DFT results

formula & symmetry & case & theory & remark & result \\
\hline
trigonal InN$_2$Sc & No. 164 & - & PBE0 & doubtful: it includes the strain energy of another functional's geometry & energy relative to the P3m1 order -6.083 meV/atom \\
monoclinic Ge$_4$SSe$_3$ & No. 6 & -2% biaxial strain in the (001) plane & rev-vdW-DF2 & - & lattice constant a 4.285 Å; lattice constant b 3.765 Å; lattice constant c 11.00 Å; density 5.234 g/cm³; mean distance to the nearest neighbour 2.533 Å; shortest distance from Ge to its first shell of neighbours 2.440 Å \\